Computed values

- bare (10-10) face of AlN, surface Al atom (bonded to 3 N, and to N of the adsorbate; level with the adsorbate-free surface's top heavy atom; one of 3 alike) beside the adsorbed product of the step Ti(NMe2)4 → Ti(NMe2)3* + NMe2*, coverage 1.08 per nm²: PBEsol ΔSCF on r²SCAN+rVV10 geometries (remark: its lab check passed, but had no case like this; the product may have lower forms) EB(Al 2p3/2) − EB(substrate Al 2p3/2) 0.31 eV